First-principles data

trigonal Cd3 Mg1 Se3 Te1 (P3m1, no. 156)
functional: HISS
computed direct band gap: 1.481 eV

CaLa2ThN4 (I4/mmm), (100) surface, 10.2 Å film
functional: HSE06
computed direct band gap: 1.947 eV

monoclinic Ge1 O2 (001) (C2/m, no. 12), d_slab = 10.6 Å
functional: HSE06
computed direct band gap: 4.678 eV
experimental value: bulk Ge1 O2 (rutile, P42/mnm): band gap 4.68 eV

rhombohedral C1 Si1 (R3m, no. 160)
functional: HSE06
computed direct band gap: 3.466 eV
mh* (harmonic average over directions): 0.618 m0
experimental value: C1 Si1 (6H, P63mc): hole mass 1 m_e (single overall value); C1 Si1 (cubic, F-43m): smallest direct gap 6.0 eV (300 K)